Computed values

## trigonal CoPtNi (P3m1), biaxial ε_∥ = -1.5%, (11-20) plane
DFT-PBEsol results
ε_zz (z normal to the (11-20) plane): 1.142 %